Calculated properties

Σ9 (114)[1-10] symmetric tilt grain boundary in bcc Mo, tension normal to the boundary at 0 K, lateral lattice fixed, 36-site bicrystal, minimum width 4.5 Å, boundary spacing 14 Å, 520 eV cutoff by RPBE (remark: not checked against measurements; usually a few % past an instability) => ideal tensile strength (ITS, max. normal stress) 24.8 GPa
slab model of the orthorhombic Pca21 ZrO₂ (110) surface (free-standing, 8 cation layers), polar c axis, 1 O adsorbed as peroxide per 37 Å² cell on each surface by r2SCAN on r2SCAN+rVV10 geometries (remark: not checked against measurements) => E_surf (mean of both faces, relative to the crystal and free O2 at 0 K) 1.67 J m-2, E − E_ref (ref.: bulk monoclinic P21/c with isolated O₂ at 0 K) 533.2 meV per cation, E(parent bulk) − E(monoclinic P21/c bulk) 50.0 meV per cation, adsorption energy per O atom as peroxide, relative to the bare film and O₂ (negative if favorable) 0.029 eV, absolute difference in E_vac between the top and bottom surfaces 0.01 eV
the gas-phase dissociation CF3CF2CHF2 → CHF2CF2 + CF3, parent molecule: 1,1,1,2,2,3,3-heptafluoropropane by B2GP-PLYP-D3(BJ)//ωB97X-D3(BJ) (remark: not checked against measurements) => dissociation energy at 0 K 3.86 eV
GaCaN (P4/nmm), structure optimized with r2SCAN by r2SCAN + Boltzmann transport with a constant relaxation time (remark: this method missed its lab check on Hall coefficients for a constant mean free path; so anisotropic that a polycrystal's value can lie far from the mean) => ordinary RH at 295 K (H ∥ a, low-field limit, negative if electron-like) -10.5 ×10⁻¹⁰ m³/C, initial slope dρ_H/dB of the ordinary Hall resistivity at 295 K for B ∥ c (negative if electron-like) -0.483 ×10⁻¹⁰ m³/C, directionally averaged low-field Hall coefficient R0 at T = 295 K -7.14 ×10⁻¹⁰ m³/C
Ru(0001) (clean surface), reaction HfCl4 → HfCl4* (between the inhibitors) at a full inhibitor layer of butanal (bound by butanal → C4H7O* + ½ H2; 3.8 per nm²), 1.57 nm² surface unit cell, gas-phase pressure of 10 Pa by transition-state theory on r2SCAN+rVV10 (remark: not checked against measurements; from a constrained structure, not a true saddle; the inhibitors move aside, over an unknown barrier; the top may be a constrained point on the way into the layer; with estimated vibrations) => Arrhenius activation energy of the reaction from the adsorbed state at 250 °C 0.22 eV, log10 of the pre-exponential factor for the reaction from the adsorbed state in s⁻¹ at 250 °C 12.1, log10 of the surface reaction rate constant relative to the adsorbed state, k in s⁻¹, T = 250 °C 9.9, log10 of the back-reaction rate constant in s⁻¹ at 250 °C -10.1, log10 of the reaction probability at 250 °C -3.0
amorphous HfO₂ with 6.7 OH per 100 Å² of surface, reaction O-H* + MoOF4 → O-MoF4(OH)*, 1.19 nm² surface unit cell, gas-phase pressure of 10 Pa by transition-state theory on optB88-vdW//r2SCAN+rVV10 (remark: r2SCAN+rVV10 missed its lab check on sticking probabilities; a higher saddle may lie on the way; includes a rearrangement of the surface; one patch of a glass that a learned potential made; other bonds change too; the adsorbed molecule has a nearly broken bond; the saddle may be that of another motion; with estimated vibrations) => log10 of the surface reaction rate constant relative to the adsorbed state, k in s⁻¹, T = 250 °C 0.5
the gas-phase reaction Y(dmap)3 + H2O → Y(OH)(dmap)2 + Hdmap, dmap: 1-dimethylamino-2-propoxo by ωB97M-V//PBE0-D3(BJ) (remark: not checked against measurements) => reaction enthalpy at 298 K 47.1 kJ/mol, Gibbs free energy of reaction at 298 K and 1 bar 27 kJ/mol, Gibbs free energy of reaction at 500 K and 1 bar 13 kJ/mol, Gibbs free energy of reaction at 700 K and 1 bar -2 kJ/mol
amorphous InGaZnO4, Ga atom (with a share of the trapped electrons; neighbours O at 1.86, 1.89 and 1.96 Å; nearest metal In at 2.74 Å; 2.82 Å from the defect) at interstitial H (charge -1; as a hydroxyl; nearest metals Ga at 2.5 Å, Ga at 2.7 Å, In at 2.7 Å, Zn at 2.7 Å and Ga at 2.8 Å) by HSE06 ΔSCF on r2SCAN geometries (remark: not checked against measurements; a learned potential made the glass; it may ionize in a larger cell; metals trap two of the electrons, and in HSE06 such forms are almost never as stable as charge +1; includes a lasting rearrangement of the glass; without the cell's charged background, about 0.2 eV higher per unit of positive charge) => Ga 2p XPS binding energy shift vs. the mean over Ga atoms in the defect-free film -0.75 eV
gaseous Ni(EtCp)2 by PBE0-D3(BJ) => energy of the BS singlet above the triplet 38.6 kJ/mol
amorphous Al₂O₃ with 7.2 OH per 100 Å² of surface, reaction [C5H7O2]* + Mo(NMe2)4 → NMe2* + [C5H7O2]Mo(NMe2)3* (Mo(NMe2)4 = tetrakis(dimethylamido)molybdenum) at a full inhibitor layer of acetylacetone (enol) (bound by Hacac + OH* → C5H7O2* + H2O; 3.6 per nm²), less one molecule per cell,, A = 1.11 nm² per cell by r2SCAN+rVV10 (remark: not checked against measurements; one patch of a glass that a learned potential made; the slab has a lower form) => reaction energy from the separated reactants to the adsorbed products 0.69 eV
NH₃ adsorbed on the clean Ir(111) surface, molecular adsorption, coverage 0.98 nm⁻² by rev-vdW-DF2 (remark: the same calculation in r2SCAN+rVV10 missed its lab check) => adsorption energy E_ads (negative = exothermic) -1.26 eV
otherwise H-covered Si(001) with a (2×1) reconstruction, reaction SiHCl3(g) → SiHCl2* + Cl* (dissociative adsorption; SiHCl2 goes to the As atom and Cl to the Si atom) at the two atoms of one dimer (bare Si and bare As), A = 2.36 nm² per surface cell by r2SCAN+rVV10 => change in activation energy on including ZPE, with the adsorbed state as the initial state -0.01 eV, ZPE contribution to the saddle-point energy relative to the separated reactants 0.00 eV, zero-point correction to E_ads before reaction 0.01 eV, zero-point vibrational energy (ZPVE) correction to the reaction energy of the product relative to the separated reactants 0.01 eV
gas-phase reaction Ru(EtCp)2 → Ru(cyclo[C(CH2)CHCHCHCH])(EtCp) + CH3 by ωB97M(2)//PBE0-D3(BJ) (remark: not checked against measurements) => reaction enthalpy at 298 K 344.7 kJ/mol
wurtzite GaN alloyed with B at 12.5% of the cation sites, single-domain, fully relaxed Ga₄₂B₆N₄₈ supercell, one special quasi-random structure by LDA (remark: the same calculation in r2SCAN+rVV10 missed its lab check; functionals disagree widely) => 33 component of the piezoelectric strain tensor d 1.8 pm/V, substrate-clamped piezoelectric response d33,f along c 1.24 pm/V
gas-phase reaction HfCpCl3 + SiF(OSiH3)3 → HfCpCl2F + SiCl(OSiH3)3, second reactant: a molecular model of a fluoride; surface modeled: silica by PBE0-D3(BJ)//ωB97X-D3(BJ) (remark: not checked against measurements) => enthalpy of reaction at 298 K 34.7 kJ/mol
wurtzite GaN (P6₃mc), N–Al defect pair (Nᵢ–Al_{Ga}), charge -1, C1 symmetry, local vibrational mode: the 3rd highest of 8, mostly of atoms other than the defect's N and Al by HSE06 at r2SCAN's lattice (remark: may lie within the host's longitudinal optical band) => harmonic vibrational frequency 765 1/cm
B-Nb₂O₅, C in an interstitial position (Cᵢ) by r2SCAN with HSE06 band edges (remark: a further charge may be stable; a lower state may be missing) => most positive thermodynamically stable charge state 4 e, lowest stable charge state q 0.00 e
amorphous indium gallium zinc oxide with an atomic ratio of In:Ga:Zn = 1:3:6, O atom (bonded to 1 Ga and 3 Zn; 3.93 Å from the defect) at interstitial H (charge +1; as a hydroxyl; nearest metals Ga at 2.4 Å, Zn at 2.4 Å, Zn at 2.6 Å, Ga at 3.2 Å and Zn at 3.4 Å) by r²SCAN (remark: not checked against measurements; a learned potential made the glass; without the cell's charged background, about 0.2 eV higher per unit of positive charge; with the core hole its sign may differ) => O 1s BE shift (initial state only) vs. mean O BE of the defect-free film 0.63 eV, initial-state contribution to the O 1s binding energy shift, referenced to the same atom with no defect present 0.54 eV
Zr₅SiSb₃ (P6₃/mcm), structure optimized with r2SCAN by r2SCAN + Boltzmann transport with a constant mean free path (remark: not checked against measurements) => Δρ⊥/ρ0 (orbital, averaged over three axes, Bλ = 100 T·nm) 4.7 %, Δρ⊥/ρ0 (orbital, averaged over three axes, Bλ = 1000 T·nm) 88 %, orbital Δρ∥/ρ0 averaged over three axes at Bℓ = 100 T·nm 2.5 %, orbital Δρ∥/ρ0 averaged over three axes at Bℓ = 1000 T·nm 36 %
reaction NiCp(NO)* → Ni(Cp)* + NO* on Ni/Si-terminated NiSi(010) (axes b < a < c) by r2SCAN+rVV10//rev-vdW-DF2 (remark: the same calculation in rev-vdW-DF2 missed its lab check) => activation energy (Ea) relative to the adsorbed reactant state 0.28 eV, energy of the activated complex relative to the reactant in the gas phase -3.04 eV
loss of H⁺ and H₂O from [Ag(C₂H₃N₃)(H₂O)₂]⁺ to give [Ag(C₂H₂N₃)(H₂O)] in water, ligand, in any protonation state: 1,2,4-triazole by PBE0-D3(BJ)/SMD//B3LYP-D4 with no outer waters and a literature proton hydration energy (remark: the same calculation in ωB97M-V/SMD missed its lab check; the method's mean absolute error on like measurements is 4.1 log units) => pKa (25 °C) 8.6
monoclinic YAl3N4 (No. 8), manganese substituting for yttrium, an ordered alloy, with the pure elements as reservoirs by HSE06 (remark: a hybrid suits this metal reservoir poorly; not checked against measurements) => formation energy (EF = Eg/2) 1.23 eV, most stable charge state with the Fermi level at midgap 0.00 e, energy of formation for net charge +2 with the electron chemical potential at the VBM -0.70 eV, energy of formation for net charge +1 with the electron chemical potential at the VBM -0.07 eV, energy of formation for net charge 0 with the electron chemical potential at the VBM 1.23 eV, energy of formation for net charge -1 with the electron chemical potential at the VBM 3.33 eV
h-BN, B vacancy (VB), at the measured lattice, charge -2, spin 1/2, about Cs symmetry, nucleus: N with 2 B at 1.39 to 1.40 Å, with the most spin, mean of 2 alike by r2SCAN on HSE06 geometries => net spin within the atom's Voronoi cell 0.442 electrons
gas-phase EI fragmentation MnO(OH)₂ + e⁻ → [Mn(OH)₂]⁺ + O + 2e⁻ by B2GP-PLYP-D3(BJ)//ωB97X-D3(BJ) (remark: not checked against measurements; spin-contaminated) => 0 K thermochemical limit for the reaction 11.62 eV